Simulation summary

orthorhombic Ba3GeAlSn2 [Imm2, No. 44] was studied in r²SCAN+D3(BJ)-ATM+SOC, where its near-Fermi-level density of states (DOS, window half-width ≈ 0.2 eV) equals 0.463 states/eV per atom.

Rb2NaZnF6 [I4/mmm] (on the lattice of K2NaZnF6) was studied in PBEsol, where its near-Fermi-level density of states (DOS, window half-width ≈ 0.2 eV) equals 0.838 states/eV per atom, its shear modulus (VRH average) equals 25.03 GPa, its Young's modulus (Voigt–Reuss–Hill average) equals 65.39 GPa, its ν_VRH equals 0.306, its polycrystalline P-wave velocity equals 4.539 km/s and its polycrystalline transverse sound velocity equals 2.398 km/s.

Within PBEsol+SOC, tetragonal LaYBi2 [P4/mmm, No. 123] is found to have a near-Fermi-level density of states (DOS, window half-width ≈ 0.2 eV) of 0.181 states/eV per atom.

Within MGGAC, tetragonal ordered SrPt2Ga1.5Al0.5 [P-4m2, No. 115] is found to have a near-Fermi-level density of states (DOS, window half-width ≈ 0.2 eV) of 0.489 states/eV per atom.